Computed values

WIr4Al3 (No. 123); PBEsol; density of states within about 0.2 eV of the Fermi level: 0.302 states/eV per atom; shear modulus (Hill average): 128.1 GPa; Young's modulus (Hill average): 331.2 GPa; elastic constant C11: 505.5 GPa; elastic constant C12: 128.3 GPa; elastic constant C13: 225.0 GPa
IrCuAl2 (No. 187); PBEsol; lowest optical phonon at the zone centre (negative if imaginary): 83.72 cm⁻¹; resistivity from phonons at 300 K (in the basal plane): 23.45 μΩ cm; resistivity from phonons at 300 K (along c): 11.48 μΩ cm; electron-phonon coupling constant λ: 0.644; electrons' mean free path at 300 K: 5.415 nm